Calculations on the (211) Pu2C3-type yttrium sesquicarbide surface (Y termination above Y and C) with r2SCAN yield a work function of 3.06 eV.